Simulation summary

Cl_Si in HfSi₂ (Cmcm) (4c silicon site, first neighbor another silicon atom 2.39 Å away) was studied in GGA-PBEsol (remark: not checked against measurements), where its E_f − E_f,min for Cl sites, Hf-rich limit bounded by zero native defect formation energy equals 0.00 eV, its E_f − E_f,min for Cl sites, Si-rich limit bounded by zero native defect formation energy equals 0.00 eV and its ΔEf relative to the most stable Cl site (midpoint chemical potentials) equals 0.00 eV.
Off-center Cl on Zr's site in Zr₂Si (I4/mcm) was studied in RPBE (remark: not checked against measurements), where its E_f − E_f,min for Cl sites, Zr-rich limit bounded by zero native defect formation energy equals 4.74 eV, its E_f − E_f,min for Cl sites, Si-rich limit bounded by zero native defect formation energy equals 0.00 eV and its ΔEf relative to the most stable Cl site (midpoint chemical potentials) equals 1.99 eV.
Within GGA-PBEsol, chlorine incorporated on the aluminum sublattice in Al5Mo (R-3c) (Al site, Wyckoff 12c) (remark: not checked against measurements) is found to have an E_f − E_f,min for Cl sites, Al-rich limit bounded by zero native defect formation energy of 1.18 eV, an E_f − E_f,min for Cl sites, Mo-rich limit bounded by zero native defect formation energy of 0.18 eV and a ΔEf relative to the most stable Cl site (midpoint chemical potentials) of 0.18 eV.
Within GGA-PBEsol, interstitial Cl in NiSi2 (Fm-3m) (remark: not checked against measurements; the real crystal may never be dilute in its defects; a host atom left its site as it relaxed; may depend on the cell's size) is found to have an E_f − E_f,min for Cl sites, Ni-rich limit bounded by zero native defect formation energy of 2.57 eV, an E_f − E_f,min for Cl sites, Si-rich limit bounded by zero native defect formation energy of 1.92 eV and a ΔEf relative to the most stable Cl site (midpoint chemical potentials) of 2.22 eV.
Within r2SCAN meta-GGA, Clᵢ in ScAl₂ (Fd3̄m) (remark: not checked against measurements) is found to have an E_f − E_f,min for Cl sites, Al-rich limit bounded by zero native defect formation energy of 1.66 eV, an E_f − E_f,min for Cl sites, Sc-rich limit bounded by zero native defect formation energy of 1.48 eV and a ΔEf relative to the most stable Cl site (midpoint chemical potentials) of 0.94 eV.
Off-center Cl on Al's site in Pd2Al3 (P-3m1) (the 2d Al site) was studied in RPBE (remark: not checked against measurements), where its E_f − E_f,min for Cl sites, Pd-rich limit bounded by zero native defect formation energy equals 0.55 eV, its E_f − E_f,min for Cl sites, Al-rich limit bounded by zero native defect formation energy equals 1.93 eV and its ΔEf relative to the most stable Cl site (midpoint chemical potentials) equals 1.20 eV.
Interstitial Cl in Ru2Al3 (I4/mmm) was studied in r2SCAN meta-GGA (remark: not checked against measurements), where its E_f − E_f,min for Cl sites, Ru-rich limit bounded by zero native defect formation energy equals 2.79 eV, its E_f − E_f,min for Cl sites, Al-rich limit bounded by zero native defect formation energy equals 1.71 eV and its ΔEf relative to the most stable Cl site (midpoint chemical potentials) equals 2.07 eV.
Off-center Cl on Al's site in Al2Ti (Cmmm) (the 4j Al site, with the a axis shorter than b) was studied in GGA-PBEsol (remark: not checked against measurements), where its E_f − E_f,min for Cl sites, Al-rich limit bounded by zero native defect formation energy equals 1.67 eV, its E_f − E_f,min for Cl sites, Ti-rich limit bounded by zero native defect formation energy equals 0.00 eV and its ΔEf relative to the most stable Cl site (midpoint chemical potentials) equals 0.57 eV.
Cl on Al's site in Al3Hf (I4/mmm) (the 4d Al site, D022 structure) was studied in GGA-PBEsol (remark: not checked against measurements), where its E_f − E_f,min for Cl sites, Al-rich limit bounded by zero native defect formation energy equals 1.06 eV, its E_f − E_f,min for Cl sites, Hf-rich limit bounded by zero native defect formation energy equals 0.59 eV and its ΔEf relative to the most stable Cl site (midpoint chemical potentials) equals 0.59 eV.